First-principles data

Crystal & Case & Theory & Remark & ⁶⁷Zn quadrupole coupling constant (C_Q) [MHz] & Electric field gradient asymmetry parameter \\
\hline
amorphous-phase InGaZnO$_{4}$ & Zn atom (bonded to 4 O; 3.57 Å from the defect) at an O vacancy holding one H (charge -1; as H on metal; the missing O was bonded to 1 In, 1 Ga and 1 Zn; nearest metals In at 1.5 Å, Ga at 1.6 Å, Ga at 2.6 Å, Ga at 3.5 Å and Ga at 3.6 Å) & r²SCAN & such values missed their lab check; a learned potential made the glass; the structure isn't a minimum in HSE06; metals trap two of the electrons, and in HSE06 such forms are almost never as stable as charge +1 & 22.1 & 0.68 \\